Within HSE06+D3(BJ), a sheet of Bi5SbS4Te5 in Cm (number of layers: 1) (remark: doubtful: it includes the strain energy of another functional's geometry) is found to have a heat of formation of -0.18 eV/atom.

Within HSE06 hybrid DFT, Ni2AgSi in P4/mmm (remark: doubtful: it includes the strain energy of another functional's geometry) is found to have a heat of formation of -0.27 eV/atom.

NaLi3B4C4 in P-6m2 was studied in LAK, where its heat of formation equals -0.35 eV/atom.

V4Ni2P3 in Amm2 was studied in r2SCAN meta-GGA, where its heat of formation equals -0.83 eV/atom.

AuCu2In4 in C2/m was studied in DFT (PBEsol), where its heat of formation equals -0.07 eV/atom.

Ga2Ge2TeS in P2/m was studied in PET-OMat-S+D3(BJ) (machine-learned potential), where its heat of formation equals -0.33 eV/atom.

Zr5Se7O in R3m was studied in MACE-MPA-0 (machine-learned potential), where its heat of formation equals -1.55 eV/atom.

Ca2ZrO4 in Pbam was studied in DFT-LDA (remark: doubtful: it includes the strain energy of another functional's geometry), where its heat of formation equals -3.65 eV/atom.